First-principles data

## wurtzite gallium mononitride (space group P6_3mc), cadmium–calcium defect pair (Cd_Ga–Ca_Ga), ground-state structure at each charge state q
DD-r²SCAN results
remark: the spin is unsure; not checked against measurements
relaxation volume (charge +1, Fermi level at the valence band top): 20.1 Å³
relaxation volume (charge +1, Fermi level at the conduction band bottom): 26.2 Å³
slope of the formation energy with tensile biaxial strain in the (001) plane (charge +1, Fermi level at the valence band top): -469 meV/%
slope of the formation energy with tensile strain under uniaxial stress along [100] (charge +1, Fermi level at the valence band top, minimum over orientations): -181 meV/%
slope of the formation energy with tensile strain under uniaxial stress along [100] (charge +1, Fermi level at the valence band top, maximum over orientations): -117 meV/%

## 4H-carborundum, vacancy–phosphorus defect pair (Vac_Si–P_Si), ground-state structure at each charge state q
HSE results
remark: not checked against measurements
relaxation volume (charge -2, Fermi level at the valence band top): 1.6 Å³
relaxation volume (charge -2, Fermi level at the conduction band bottom): 0.8 Å³
slope of the formation energy with tensile biaxial strain in the (001) plane (charge -2, Fermi level at the valence band top): 36 meV/%
slope of the formation energy with tensile strain under uniaxial stress along [100] (charge -2, Fermi level at the valence band top, minimum over orientations): -9 meV/%
slope of the formation energy with tensile strain under uniaxial stress along [100] (charge -2, Fermi level at the valence band top, maximum over orientations): 29 meV/%

## C (carbon) (space group Fd-3m), silicon–aluminum defect pair (Si_C–Al_C), ground-state structure at each charge state q
DD-r²SCAN results
remark: the pair may not be bound
relaxation volume (charge -1, Fermi level at the valence band top): 19.4 Å³
relaxation volume (charge -1, Fermi level at the conduction band bottom): 18.5 Å³
slope of the formation energy with tensile biaxial strain in the (001) plane (charge -1, Fermi level at the valence band top): -1015 meV/%
slope of the formation energy with tensile strain under uniaxial stress along [110] (charge -1, Fermi level at the valence band top, minimum over orientations): -533 meV/%
slope of the formation energy with tensile strain under uniaxial stress along [110] (charge -1, Fermi level at the valence band top, maximum over orientations): -471 meV/%

## cubic calcium difluoride, vacancy–beryllium defect pair (Vac_Ca–Be_Ca), minimum-energy geometry along the jump path
GGA-PBEsol results
remark: not checked against measurements
relaxation volume (charge -2, Fermi level at the valence band top): 15.8 Å³
relaxation volume (charge -2, Fermi level at the conduction band bottom): -5.9 Å³

## zinc-blende ZnSe (space group F-43m), Ge on Zn's site, in its lowest form at each charge
r²SCAN results
remark: not checked against measurements
relaxation volume (charge +1, Fermi level at the valence band top): 12.4 Å³
relaxation volume (charge +1, Fermi level at the conduction band bottom): 22.9 Å³
slope of the formation energy with tensile biaxial strain in the (001) plane (charge +1, Fermi level at the valence band top): -42 meV/%
slope of the formation energy with tensile strain under uniaxial stress along [110] (charge +1, Fermi level at the valence band top): -21 meV/%

## monoclinic zirconium(IV) oxide, vanadium atom occupying a zirconium lattice site, ground-state structure at each charge state q
DD-r²SCAN results
remark: not checked against measurements
relaxation volume (charge -1, Fermi level at the valence band top): -2.6 Å³
relaxation volume (charge -1, Fermi level at the conduction band bottom): -2.9 Å³

## NbN (niobium(III) nitride) (space group P-6m2), carbon trapped by the nitrogen vacancy, 6 Nb and 2 N around the carbon atom
r²SCAN results
remark: rough, from a coarse k-mesh
relaxation volume: 0.9 Å³

## Al3Pt2 (space group P-3m1), nitrogen interstitial defect (N_i), forcing a single Pt atom off its regular site
r²SCAN results
relaxation volume (180-site supercell): 2.2 Å³
distance from the defect atom to the nearest Al atom: 1.86 Å
Bader charge of the N defect atom: -2.47 e

## bixbyite diindium trioxide (space group Ia-3), germanium–carbon defect pair (Ge_In–C_O), ground-state structure at each charge state q
r²SCAN results
remark: not checked against measurements
relaxation volume (charge +3, Fermi level at the valence band top): 10.4 Å³
relaxation volume (charge +3, Fermi level at the conduction band bottom): 26.6 Å³
slope of the formation energy with tensile biaxial strain in the (001) plane (charge +3, Fermi level at the valence band top, minimum over orientations): -132 meV/%
slope of the formation energy with tensile biaxial strain in the (001) plane (charge +3, Fermi level at the valence band top, maximum over orientations): -70 meV/%
slope of the formation energy with tensile strain under uniaxial stress along [110] (charge +3, Fermi level at the valence band top, minimum over orientations): -132 meV/%
slope of the formation energy with tensile strain under uniaxial stress along [110] (charge +3, Fermi level at the valence band top, maximum over orientations): 85 meV/%

## monoclinic hafnium(IV) oxide, tin–magnesium defect pair (Sn_Hf–Mg_Hf), ground-state structure at each charge state q
DD-r²SCAN results
remark: not checked against measurements
relaxation volume (charge -2, Fermi level at the valence band top): 3.5 Å³
relaxation volume (charge -2, Fermi level at the conduction band bottom): 1.0 Å³
slope of the formation energy with tensile biaxial strain in the (001) plane (charge -2, Fermi level at the valence band top): -2 meV/%
slope of the formation energy with tensile strain under uniaxial stress along [100] (charge -2, Fermi level at the valence band top): -98 meV/%

## alpha-germanium, hydrogen–indium defect pair (H_i–In_Ge), ground-state structure at each charge state q
DD-r²SCAN results
relaxation volume (charge 0): 20.7 Å³
slope of the formation energy with tensile biaxial strain in the (001) plane (charge 0, minimum over orientations): -127 meV/%
slope of the formation energy with tensile biaxial strain in the (001) plane (charge 0, maximum over orientations): -117 meV/%
slope of the formation energy with tensile strain under uniaxial stress along [110] (charge 0, minimum over orientations): -69 meV/%
slope of the formation energy with tensile strain under uniaxial stress along [110] (charge 0, maximum over orientations): -56 meV/%

## zincblende gallium monophosphide (space group F-43m), palladium atom occupying a gallium lattice site (Pd_Ga), ground-state structure at each charge state q
r²SCAN results
remark: the spin is unsure; not checked against measurements
relaxation volume (charge 0): -0.6 Å³
slope of the formation energy with tensile biaxial strain in the (001) plane (charge 0): 4 meV/%
slope of the formation energy with tensile strain under uniaxial stress along [110] (charge 0): 2 meV/%

## Al3Cu2 (space group P-3m1), N at a vacancy of Cu near Cu on Al's site, replacing one 1a Al atom
r²SCAN results
remark: may depend on the cell's size
relaxation volume (180-site supercell): -4.1 Å³
distance from the defect atom to the nearest Al atom: 1.82 Å
Bader charge of the N defect atom: -2.56 e

## θ-aluminum(III) oxide, hydrogen–hafnium defect pair (H_i–Hf_Al), ground-state structure at each charge state q
DD-r²SCAN results
remark: not checked against measurements
relaxation volume (charge 0): 14.0 Å³
slope of the formation energy with tensile biaxial strain in the (001) plane (charge 0): -347 meV/%
slope of the formation energy with tensile strain under uniaxial stress along [100] (charge 0): -110 meV/%

## cubic Y2O3 (space group Ia-3), Hf on Y's site next to Si on Y's site, in its lowest form at each charge
r²SCAN results
remark: the pair may not be bound; not checked against measurements
relaxation volume (charge +2, Fermi level at the valence band top): -19.7 Å³
relaxation volume (charge +2, Fermi level at the conduction band bottom): -11.0 Å³
slope of the formation energy with tensile biaxial strain in the (001) plane (charge +2, Fermi level at the valence band top, minimum over orientations): 135 meV/%
slope of the formation energy with tensile biaxial strain in the (001) plane (charge +2, Fermi level at the valence band top, maximum over orientations): 207 meV/%
slope of the formation energy with tensile strain under uniaxial stress along [110] (charge +2, Fermi level at the valence band top, minimum over orientations): 23 meV/%
slope of the formation energy with tensile strain under uniaxial stress along [110] (charge +2, Fermi level at the valence band top, maximum over orientations): 100 meV/%

## w-aluminium nitride, vanadium atom occupying an aluminum lattice site, ground-state structure at each charge state q
DD-r²SCAN results
remark: not checked against measurements
relaxation volume (charge +1, Fermi level at the valence band top): 1.5 Å³
relaxation volume (charge +1, Fermi level at the conduction band bottom): 8.5 Å³
slope of the formation energy with tensile biaxial strain in the (001) plane (charge +1, Fermi level at the valence band top): 43 meV/%
slope of the formation energy with tensile strain under uniaxial stress along [100] (charge +1, Fermi level at the valence band top): 15 meV/%